## amorphous InGaZnO4 quenched at 270 K/ps, O atom (neighbours Ga at 1.81 Å (which has 4 O), In at 2.07 Å (5 O), In at 2.14 Å (4 O); 4.47 Å from the defect) at an O vacancy holding one H (charge 0; as H on metal; the missing O was bonded to 2 In and 1 Zn; nearest metals In at 2.0 Å, Zn at 2.1 Å, In at 2.6 Å, Ga at 3.2 Å and Ga at 3.3 Å)
LAK on r²SCAN geometries results
remark: a learned potential made the glass; it may ionize in a larger cell; this form is never the stable one in HSE06
s-projected atomic spin population (PAW sphere): 0.007 electrons
on-site p spin magnetisation within the PAW radius: 0.036 electrons